Calculated properties

formula, space group, method, result
W2Cu3Ga8, I-43d, r2SCAN meta-GGA, states at Fermi level with spin-orbit coupling 0.24 per eV per atom
Mo2NiIr, Pmm2, r2SCAN meta-GGA, states at Fermi level with spin-orbit coupling 0.69 per eV per atom
Hf2Cu2Ga3, C2/m, r2SCAN meta-GGA, states at Fermi level with spin-orbit coupling 0.36 per eV per atom
Ti6GeSb2, P-62m, r2SCAN meta-GGA, states at Fermi level with spin-orbit coupling 0.38 per eV per atom
La4Cu3Sb8, I-42m, r2SCAN+rVV10, states at Fermi level with spin-orbit coupling 0.33 per eV per atom
TaNb6W5, Immm, r2SCAN meta-GGA, states at Fermi level with spin-orbit coupling 0.83 per eV per atom; cohesive energy with spin-orbit coupling 6.98 eV/atom
V14WMo, Cmmm, r2SCAN meta-GGA, states at Fermi level with spin-orbit coupling 1.17 per eV per atom
VTeF2, P2/c, r2SCAN+U+rVV10, states at Fermi level with spin-orbit coupling 0.17 per eV per atom
BaPt2Ga2, Fddd, r2SCAN meta-GGA, states at Fermi level with spin-orbit coupling 0.29 per eV per atom
BaLaBiFeO6, Cm, r2SCAN+U, states at Fermi level with spin-orbit coupling 0.08 per eV per atom
PuMoB4, Pbam, r2SCAN meta-GGA, states at Fermi level with spin-orbit coupling 0.47 per eV per atom
Ba4GaSb4, P42/nmc, r2SCAN+rVV10, states at Fermi level with spin-orbit coupling 0.50 per eV per atom
Cu5Si2Te7, C2, r2SCAN+rVV10, states at Fermi level with spin-orbit coupling 0.30 per eV per atom
TiIrTe4, P2/m, r2SCAN+rVV10, states at Fermi level with spin-orbit coupling 0.48 per eV per atom
HfZr2Pd9, P4/mmm, r2SCAN meta-GGA, states at Fermi level with spin-orbit coupling 0.25 per eV per atom
TaNb5Ru4, C2/m, r2SCAN meta-GGA, states at Fermi level with spin-orbit coupling 0.69 per eV per atom; cohesive energy with spin-orbit coupling 6.66 eV/atom
NiAuZn, I4mm, r2SCAN meta-GGA, states at Fermi level with spin-orbit coupling 0.39 per eV per atom
Hf2ZrAuN, P4/mmm, r2SCAN meta-GGA, states at Fermi level with spin-orbit coupling 0.53 per eV per atom
Zr2Ta2Ru, I4/mmm, r2SCAN meta-GGA, states at Fermi level with spin-orbit coupling 0.98 per eV per atom; cohesive energy with spin-orbit coupling 6.69 eV/atom
Ti5Al2Sn, I4/mcm, r2SCAN meta-GGA, states at Fermi level with spin-orbit coupling 0.77 per eV per atom
CsNpI6, R-3m, r2SCAN+rVV10, states at Fermi level with spin-orbit coupling 0.47 per eV per atom
La12Rh2Ir5, C2/m, r2SCAN meta-GGA, states at Fermi level with spin-orbit coupling 0.79 per eV per atom; cohesive energy with spin-orbit coupling 5.29 eV/atom
La2Cu4AuSn3, P-4m2, r2SCAN meta-GGA, states at Fermi level with spin-orbit coupling 0.44 per eV per atom
Y5BiP6, C2/m, r2SCAN meta-GGA, states at Fermi level with spin-orbit coupling 0.003 per eV per atom
RuRh2Pt, I-4m2, r2SCAN meta-GGA, states at Fermi level with spin-orbit coupling 1.13 per eV per atom; cohesive energy with spin-orbit coupling 5.44 eV/atom
Sr2PdAu3Ge4, P-4m2, r2SCAN meta-GGA, states at Fermi level with spin-orbit coupling 0.45 per eV per atom
KTlTe5, Cm, r2SCAN+rVV10, states at Fermi level with spin-orbit coupling 0.017 per eV per atom
Sr8Ga2Sn, C2/m, r2SCAN meta-GGA, states at Fermi level with spin-orbit coupling 0.39 per eV per atom
La3Pt4Ge4, Immm, r2SCAN meta-GGA, states at Fermi level with spin-orbit coupling 0.59 per eV per atom
CaEu2UN4, I4/mmm, r2SCAN meta-GGA, states at Fermi level with spin-orbit coupling 1.30 per eV per atom
La2RhPd4Sb3, P-4m2, r2SCAN meta-GGA, states at Fermi level with spin-orbit coupling 0.70 per eV per atom
V4W2Ga3C3, C2/c, r2SCAN meta-GGA, states at Fermi level with spin-orbit coupling 0.48 per eV per atom